{"formula": "TaNbMn4", "sg": "F-43m", "xc": "SevenNet-0 (machine-learned potential)", "remark": "without LO-TO splitting", "top optical phonon [cm-1]": 280}
{"formula": "ordered Ga₀.₇₅Al₀.₂₅N", "sg": "No. 8", "case": "Cm order with 29% unlike pairs", "xc": "GFN1-xTB (tight binding)", "energy relative to the Cm order with 33% unlike pairs [meV/atom]": 3.369}
{"formula": "ordered GeSe₀.₅Te₀.₅", "case": "2D sheet", "xc": "r2SCAN", "electron affinity [eV]": 3.6}
{"formula": "Cr₂SbTe", "sg": "No. 187", "case": "+1.2% biaxial strain in the (0001) plane", "xc": "r2SCAN+rVV10", "density of states within about 0.2 eV of the Fermi level [states/eV per atom]": 0.288, "mean Fermi velocity [10⁵ m/s]": 4.654, "spin polarisation near the Fermi level [%]": 92.06, "largest spin moment on one atom [μB]": 3.669, "energy relative to the unstrained cell [meV/atom]": 2.381, "mean in-plane stress, positive in tension [GPa]": 1.516}